At the DFT-PBE level, LiZnN (P4_2/mmc, tetragonal) shows an energy relative to the ordered F-43m structure of 100.7 meV/atom. According to DFT-PBEsol, BeHgZn2Te4 (C2) (+2.4% biaxial strain in the (001) plane) has a distance from mercury to the furthest atom in its first coordination sphere of 2.816 angstrom and a relative change in the (001) interplanar spacing of -1.659 %. According to LAK, W2ReO9 (P4/mmm) has a D(E) averaged from about 0.4 eV below to about 0.4 eV above E_F of 0.142 states/eV per atom. According to SevenNet-l3i5 (machine-learned potential), InCoO3 (Pm-3m) (remark: without LO-TO splitting) has a highest optical phonon frequency at Γ of 631 1/cm. According to DFT-PBE, Pb3SnO (Pm-3m, cubic) has a formation energy from the elements of -0.29 eV/atom. According to DFT-PBEsol, a freestanding sheet of NbTeSe has a mean nearest-neighbour (NN) spacing of 2.653 angstrom, a thickness d from the bottommost to the topmost atom of 3.849 angstrom, a unit-cell edge length a of 3.476 angstrom, a length of lattice vector b of 6.042 angstrom and a mean Nb-site bond distance (CN = 6) of 2.686 angstrom. At the MACE-MPA-0 (machine-learned potential) level, HgMgS2 (P3m1, trigonal) shows a volume of 25.1 Å^3/atom. At the DFT-r2SCAN level, Pt3Fe (Pm-3m, cubic) (in the unit cell of Ni3Fe) shows a D(E) averaged from about 0.2 eV below to about 0.2 eV above E_F of 0.869 states/eV per atom, a Fermi velocity averaged over the Fermi surface of 4.400 10⁵ m/s, a degree of spin polarisation around E_F of -38.55 % and a maximum spin magnetic moment on a single atom of 2.932 Bohr magnetons. In the lab, unstrained Pt3Fe (Cu3Au type, Pm-3m) shows an ordered moment of 3.3 μB (for Fe, atomically ordered, neutron diffraction). At the rev-vdW-DF2 level, MoSbI (P-6m2, hexagonal) shows a D(E) averaged from about 0.2 eV below to about 0.2 eV above E_F of 1.086 states/eV per atom. According to PBEsol+D3, Al2NP (P-4m2) (remark: doubtful) has a D(E) averaged from about 0.2 eV below to about 0.2 eV above E_F of 0.107 states/eV per atom. According to DFT-PBEsol, HfZr5N6 (P2/m) (remark: without LO-TO splitting) has a highest optical phonon frequency at Γ of 520 1/cm. At the vdW-DF2 level, a freestanding sheet of As2Se3 shows a conduction band minimum below the vacuum level of 4.07 eV. According to LDA (VWN), CuIn4GaS8 (F-43m, cubic) (under biaxial strain of +2% in the (111) plane) has a D(E) averaged from about 0.4 eV below to about 0.4 eV above E_F of 0.098 states/eV per atom. At the PET-OMat-S (machine-learned potential) level, Al2PAs (P3m1) shows a volume of 22.2 Å^3/atom. At the DFT-PBE level, NiPt (R-3m, rhombohedral) (under biaxial strain of +2% in the (0001) plane) shows a theoretical E_gap of 0.00 eV. Experiment gives unstrained Pt0.5Ni0.5 (alloy, disordered fcc, Fm-3m) a band gap of 0 eV (a metal, no gap). According to PBE+D3(BJ), a sheet of Sn2SO (-2% biaxial strain in its plane) (remark: doubtful) has a valence band maximum below the vacuum level of 4.86 eV. According to DFT-PBEsol, AlN (F-43m, cubic) has a mass per unit volume of 3.248 g cm⁻³, a mean nearest-neighbour (NN) spacing of 1.895 angstrom, a unit-cell edge length a of 4.376 angstrom and a mean Al-site bond distance (CN = 4) of 1.895 angstrom. Experiment gives it a = 4.38 Å (zincblende, 298 K). Experiment gives AlN (wurtzite, P63mc) a density of 3.26 g/cm³ (300 K). According to PET-OMAD-S (machine-learned potential), YGa2N3 (P-3m1, trigonal) has a G_H of 76.85 GPa, a Young's modulus (Voigt–Reuss–Hill average) of 202.3 GPa, an elastic stiffness coefficient c11 of 327.0 GPa, an elastic stiffness coefficient c12 of 139.8 GPa, an elastic stiffness coefficient c13 of 88.77 GPa and an elastic stiffness coefficient c33 of 360.6 GPa. According to SCAN, FePtNi (P3m1, trigonal) (in the unit cell of FeCoNi) has a D(E) averaged from about 0.2 eV below to about 0.2 eV above E_F of 0.591 states/eV per atom, a Fermi velocity averaged over the Fermi surface of 5.340 10⁵ m/s, a degree of spin polarisation around E_F of -56.77 % and a maximum spin magnetic moment on a single atom of 2.768 Bohr magnetons. At the DFT-PBEsol level, lonsdaleite Ge (under +2.4% shear between [11-20] and [0001]) shows a minimum optical phonon frequency ω_min at the Γ point (imaginary modes negative) of 48.57 1/cm. At the DFT-r2SCAN level, ZrTi2VSi4 (Pmmm, orthorhombic) shows a D(E) averaged from about 0.2 eV below to about 0.2 eV above E_F of 0.537 states/eV per atom. According to DFT (LDA), Li2HfVO4 (P4/mmm) has a net magnetic moment μ of 0.22 μB per atom. At the DFT-PBEsol level, BaCaSn2O6 (Amm2, orthorhombic) (in the unit cell of BaCaTi2O6) (remark: without LO-TO splitting) shows a highest optical phonon frequency at Γ of 961 1/cm. According to DFT-PBEsol, AgLiCuS2 (I-4m2, tetragonal) (under 8 GPa pressure) has a theoretical E_gap of 0.00 eV. At the r2SCAN+rVV10 level, ScGaS3 (P3m1, trigonal) (under 1.5 GPa pressure) shows a volume of 20.6 Å^3/atom. At the DFT-PBEsol level, Ti3WC4 (Pm-3m, cubic) shows a D(E) averaged from about 0.2 eV below to about 0.2 eV above E_F of 0.323 states/eV per atom. At the revPBE level, IrPt3GeSi3 (R3, rhombohedral) (under 4.5 GPa pressure) shows a D(E) averaged from about 0.2 eV below to about 0.2 eV above E_F of 0.255 states/eV per atom. At the mBJ level, ZnHgSeTe (R3m, rhombohedral) shows a CBM effective mass of 0.08 mₑ. According to DFT-PBEsol, RbNbWO6 (Imma) (on the lattice of CsNbWO6) has a theoretical E_gap of 2.80 eV. According to MACE-MPA-0 (machine-learned potential), Cd2Zn2S3Se (P3m1, trigonal) has a formation energy from the elements of -0.69 eV/atom. According to non-SCC DFTB+LJ (tight binding), a freestanding sheet of MoS2 (uniaxial strain ε_yy = +1.5%, y in-plane and ⊥ shortest lattice vector) (remark: without LO-TO splitting) has a highest optical phonon frequency at Γ of 723 1/cm. At the DFT-r2SCAN level, YSc2InN4 (P2/m, monoclinic) (biaxially strained by +3.6% in the (001) plane, cell otherwise fixed) shows a m_h* (harmonic average over directions) of 0.420 mₑ, an E_strained − E_unstrained of 43.85 meV/atom and a mean in-plane normal stress in the tension-positive convention of 14.72 GPa.